Calculated properties

We ran rev-vdW-DF2 on RuCp2 adsorbed on Ru(0001) precovered with 1.9 (Cp) per nm² (surface cell area 1.59 nm²) (remark: this method missed its lab check on clean surfaces; it binds differently on the clean surface) and found that its change in adsorption energy relative to the clean surface (positive = weaker binding) is 0.51 eV.
When Mo((CH3)3CN)2(N(CH3)2)2 adsorbed on Mo(321) precovered with 5.4 Al per nm² (surface cell area 1.67 nm²) is calculated with RPBE//rev-vdW-DF2 (remark: the same calculation in rev-vdW-DF2 missed its lab check on clean surfaces; an adsorbed state may be short-lived), the change in adsorption energy relative to the clean surface (positive = weaker binding) is 1.71 eV.